Crystal & Space group & Theory & Density [g/cm3] & Decomposition energy (negative if stable) [meV per atom] & E_coh per atom [eV/atom] & Electronic DOS g(E_F) [per eV per atom] \\
\hline
EuAlSiH & P3m1 & r2SCAN & 4.91 & -59 & 3.76 & 0.04 \\